formula, space group, functional, remark, result
BaSr2Ge3O9, "P-1, no. 2", r2SCAN, -, calculated minimum direct band gap 4.00 eV
BaInGaF6, P3m1, r2SCAN, -, calculated minimum direct band gap 4.46 eV
Li2B2O4(OH)4, "P2_1/c, no. 14", r²SCAN+rVV10, -, calculated minimum direct band gap 4.41 eV
YInO3, "P6_3/mmc, no. 194", r2SCAN, -, calculated minimum direct band gap 2.96 eV
CuCo4GaS8, "F-43m, no. 216", r2SCAN, -, calculated minimum direct band gap 1.09 eV
GaGeSe, "R-3m, no. 166", r²SCAN+rVV10, -, calculated minimum direct band gap 0.64 eV
Rb5NpO5, "C2/m, no. 12", r²SCAN+rVV10, -, calculated minimum direct band gap 0.13 eV; calculated band gap in the presence of spin-orbit coupling 0.11 eV
Ba2Nd2Cu2Ti2O11, "P4/mmm, no. 123", r2SCAN, 4f levels left out, calculated minimum direct band gap 1.19 eV
Ag2InBS4, "I-4, no. 82", r2SCAN, -, calculated minimum direct band gap 1.72 eV
LiAsF6·H2O, "Imma, no. 74", r2SCAN, -, calculated minimum direct band gap 5.68 eV
KZn(CO3)F, "P-6c2, no. 188", r2SCAN, -, calculated minimum direct band gap 4.85 eV
SiCl3, C2/m, r²SCAN+rVV10, -, calculated minimum direct band gap 5.42 eV
ZnNi4O8, "R-3m, no. 166", r²SCAN+U, -, calculated minimum direct band gap 0.29 eV
Ba3FeN3, "P6_3/m, no. 176", r2SCAN, -, calculated minimum direct band gap 0.33 eV
Na2TiI6, "P2_1/c, no. 14", r²SCAN+rVV10, -, calculated minimum direct band gap 1.06 eV; calculated band gap in the presence of spin-orbit coupling 0.77 eV
Sr2GdRuO6, "P2_1/c, no. 14", r2SCAN, -, calculated minimum direct band gap 1.08 eV